DFT results

According to PET-OMAD-S (machine-learned potential), Li4Sc3InTe8 (space group C2/m) has a transverse speed of sound in a polycrystal of 2.121 km/s and an elastic Debye temperature of 239.8 K.

At the GGA-PBEsol level, W3SiGe5 (space group C2) shows a transverse speed of sound in a polycrystal of 3.098 km/s and an elastic Debye temperature of 418.6 K.

At the PET-OMat-S (machine-learned potential) level, HfZrZn2Ga4 (space group I4/mmm) shows a transverse speed of sound in a polycrystal of 2.543 km/s and an elastic Debye temperature of 328.7 K.

At the r²SCAN level, LaYSn2 (space group Pm) shows a transverse speed of sound in a polycrystal of 2.272 km/s and an elastic Debye temperature of 242.5 K.

According to GGA-PBEsol, Ca3MnGa3Ge2 (space group P-62m) has a transverse speed of sound in a polycrystal of 3.046 km/s and an elastic Debye temperature of 370.6 K.

At the PET-MAD-S 1.6 (machine-learned potential) level, Cu4SiGeTe6 (space group Cm) shows a transverse speed of sound in a polycrystal of 1.990 km/s and an elastic Debye temperature of 222.4 K.

According to GGA-PBEsol, Zr6Fe7 (space group R-3m) has a transverse speed of sound in a polycrystal of 2.510 km/s and an elastic Debye temperature of 339.2 K.

At the MACE-MPA-0 (machine-learned potential) level, Ca4IrRh2PtSi4 (space group Pm) shows a transverse speed of sound in a polycrystal of 2.618 km/s and an elastic Debye temperature of 319.6 K.

At the SevenNet-0 (machine-learned potential) level, CoNi3Cu6 (space group C2) shows a transverse speed of sound in a polycrystal of 2.234 km/s and an elastic Debye temperature of 333.4 K.

At the GGA-PBEsol level, Cu4MnTe4 (space group I-42m) shows a transverse speed of sound in a polycrystal of 1.792 km/s and an elastic Debye temperature of 212.8 K.

At the PET-OMat-S (machine-learned potential) level, NbCo3NiAg (space group R3m) shows a transverse speed of sound in a polycrystal of 2.902 km/s and an elastic Debye temperature of 412.8 K.

According to GGA-PBEsol, Zr3PdHg4 (space group I4/mmm) has a transverse speed of sound in a polycrystal of 1.623 km/s and an elastic Debye temperature of 200.9 K.

According to LC-ωPBE, Rb3LuSc2Po6 (space group C2/m) has a transverse speed of sound in a polycrystal of 1.669 km/s and an elastic Debye temperature of 166.2 K.

According to PET-MAD-S 1.6 (machine-learned potential), Ba2Sr3SnS6 (space group C2) has a transverse speed of sound in a polycrystal of 2.609 km/s and an elastic Debye temperature of 280.3 K.

According to PET-MAD-S 1.6 (machine-learned potential), Y2Au2Zn2Hg (space group C2/m) has a transverse speed of sound in a polycrystal of 1.745 km/s and an elastic Debye temperature of 213.0 K.

According to GGA-PBEsol, Sc4ZrTi3Co8 (space group Pm-3m) has a transverse speed of sound in a polycrystal of 3.059 km/s and an elastic Debye temperature of 424.1 K.